DFT results

compound & symmetry & functional & electron effective mass m* [m₀] \\
\hline
InGa2Al2N5 & R3m & GGA-PBEsol & 0.18 \\